DFT-r2SCAN gives Co$_{4}$Pt$_{5}$Cu (space group Cm) a formation energy per atom of -0.04 eV per atom.
DFT-r2SCAN predicts that VPt$_{4}$ (space group I4/m) has a formation energy per atom of -0.39 eV per atom.